Computed values

BEEF-vdW gives a neutral Ga-on-Cu antisite (site 1 of 2) in monoclinic ZrCu₆Ga₆ (No. 12) (26-atom cell) a density of states within about 0.4 eV of the Fermi level of 0.245 states/eV per atom.
r²SCAN+SOC gives Ge on the Si site (next to 1 Ir, 4 Ni and 4 Pd) in tetragonal IrPdNi₂Si₂ (No. 99) (1 in 8) a density of states within about 0.4 eV of the Fermi level of 0.399 states/eV per atom.
vdW-DF-cx gives Pt on the Cu site (9-fold site) in trigonal Sc₃Cu₄Sn₂ (No. 157) (1 in 12) a density of states within about 0.4 eV of the Fermi level of 0.613 states/eV per atom.
BEEF-vdW gives orthorhombic Co₅PdNi₆ (No. 65) a density of states within about 0.4 eV of the Fermi level of 1.161 states/eV per atom, a spin polarisation near the Fermi level of -73.00 % and a largest spin moment on one atom of 1.815 μB.